When the dissociation of adsorbed SiFI3 into adsorbed SiFI2 and I on the Ni/Si-terminated NiSi(111) surface is calculated with harmonic transition-state theory on RPBE//rev-vdW-DF2, the log10 of the backward rate constant in s⁻¹ (300 °C, per site at unit coverages) is -3.1 and the log10 of the reaction probability per collision from the gas (300 °C) is -9.7.